Calculated properties

| Compound | Space group | System | Theory | Remark | Result |
|---|---|---|---|---|---|
| SSb4Se5 | C2/m, monoclinic | - | DFT-PBEsol | - | volume per atom 27.3 Å3/atom |
| GaU | Cmmm, orthorhombic | Cmmm symmetry prior to relaxation | DFT-PBEsol | doubtful | unit-cell edge length a 5.346 Å; lattice constant b 10.66 Å; unit cell dimension c 5.352 Å; theoretical density 13.41 g/cc; average nearest-neighbor distance 2.605 Å; smallest separation between any gallium atom and another atom 2.644 Å |
| MgV2ZrO6 | R3 | spins ferromagnetic | DFT-r2SCAN | - | magnetization M 0.40 μ_B/atom |
| Se5Sn2TeTi | P3m1, trigonal | - | DFT-HSE06 | doubtful: it includes the strain energy of another functional's geometry | formation enthalpy -0.58 eV/atom |
| MnNi3Pd | I4mm, tetragonal | - | DFT-PBEsol | - | density of states within about 0.2 eV of the Fermi energy 1.412 states/eV per atom; near-E_F spin polarization -6.60 %; maximum site-projected spin moment 2.935 μ_B |
| CsNa2SSe3Ta | Cm, monoclinic | - | DFT-PBEsol | - | formation enthalpy -1.04 eV/atom |
| K3AuGe4 | Pmmn | - | DFT (LDA) | doubtful | harmonic mean of the directional hole effective masses 0.945 m₀ |
| Pt8Al | I4/mmm | -1% uniaxial strain along [001] | DFT (LDA) | - | volume per atom 14.6 Å3/atom |
| Al4CuMnNi2 | P4/mmm, tetragonal | - | PBEsol+SOC | - | calculated band gap E_g 0.00 eV |
| TlGaSSe | P63mc | +3.6% uniaxial strain along [11-20], other dimensions held | SCAN0 | - | calculated band gap E_g 1.46 eV |
| Co3FeNi4 | Immm, orthorhombic | - | OFR2 | - | density of states within about 0.2 eV of the Fermi energy 0.984 states/eV per atom; near-E_F spin polarization -71.55 %; maximum site-projected spin moment 2.735 μ_B |
| AgF6Tc | R-3, rhombohedral | - | SevenNet-l3i5 (machine-learned potential) | - | shear modulus (VRH average) 2.42 GPa; VRH Young's modulus 6.72 GPa; elastic stiffness constant C11 11.99 GPa; elastic stiffness constant C12 7.61 GPa; elastic stiffness constant C13 11.76 GPa; elastic stiffness constant C33 18.54 GPa |